WMoTe₄, two-dimensional crystal, isotropic in-plane strain of -1%
functional: PBEsol
average distance from each atom to its closest neighbor: 2.702 Å
distance between the outermost atomic planes: 3.646 Å
min. Te–1NN distance: 2.701 Å
maximum first-shell Te–neighbour separation r_max: 2.707 Å

Hf₄CN₂ (I4̄m2)
functional: PET-OMat-S (machine-learned potential)
remark: without LO-TO splitting
highest-frequency Γ mode without LO–TO splitting: 583 1/cm

Cu₂BiSb (P6̄m2), (0001)-plane biaxial strain: -3%, cell clamped out of plane
functional: PBE
average distance from each atom to its closest neighbor: 2.616 Å
min. Sb–1NN distance: 2.717 Å
maximum first-shell Sb–neighbour separation r_max: 2.717 Å

ScB₃P₄ (Amm2), fixed AlB₃P₄ cell
functional: rVV10
average DOS within approximately ±0.4 eV of the Fermi level: 0.198 states/eV per atom

YHfZr₃AlN₂ (P3m1), at 15 GPa
functional: PBEsol
volume strain εV: -9.774 %

HfTi₇Si₈ (Pmmm), +0.8% uniaxial strain parallel to [010]
functional: PBEsol
V/N: 14.5 Å3/atom

MoSi2-type FeAl₂
functional: MACE-MPA-0 (machine-learned potential)
VRH shear modulus G: 97.21 GPa
E_Hill: 237.0 GPa
C11: 218.6 GPa
C12: 114.8 GPa
C13: 98.05 GPa
C33: 208.4 GPa

Ti₂VMoN₄ (Cm), (010)-plane biaxial strain: +3.6%
functional: GFN1-xTB (tight binding)
V/N: 8.9 Å3/atom

WMo (Cmme), (010)-plane biaxial strain: +1%
functional: MACE-MPA-0 (machine-learned potential)
strain energy: 4.979 meV per atom
mean in-plane stress (negative in compression): 4.918 GPa

MnNiP₂S₆ (C2), (001)-plane biaxial strain: -2.4%
functional: rev-vdW-DF2
maximum first-shell S–neighbour separation r_max: 2.034 Å
perpendicular strain ε⊥ along the (001) normal: 1.028 %

antifluorite rubidium sulfide, (001)-plane biaxial strain: -1%
functional: GW (G₀W₀@LDA)
theoretical E_gap: 3.54 eV

ZnSiN2 (P-6m2)
functional: r2SCAN+rVV10
average DOS within approximately ±0.2 eV of the Fermi level: 0.253 states/eV per atom
⟨vF⟩: 5.172 10⁵ m/s